DFT results

formula; symmetry; functional; electron band mass [m_e]
CdHgTe4Zn2; P-42m; SG4; 0.04
As4Ga3In3Sb2; Cm; HSE12; 0.04